Simulation summary

La2GaN3 (space group C2/c), N vacancy, site 4e at 0 0.6 0.25 by HSE (remark: further charges may be stable) -> (3+/+) transition level above the valence band 0.93 eV, (3+/+) transition level below the conduction band 1.69 eV, (+/0) donor level above the valence band 2.34 eV, (+/0) donor level below the conduction band 0.28 eV
Sr$_{2}$Sc$_{2}$B$_{4}$O$_{11}$ (space group P$\bar{1}$), Be at the B position (BeB), 2i, frac. coords. 0.15 0.84 0.9, growth conditions minimizing the defect's E$_{form}$ by r²SCAN with HSE06 band edges (remark: further charges may be stable) -> defect formation energy of the +1 charge state for E$_{F}$ at the valence band edge 1.61 eV, defect formation energy of the 0 charge state for E$_{F}$ at the valence band edge 2.13 eV, defect formation energy of the -1 charge state for E$_{F}$ at the valence band edge 3.38 eV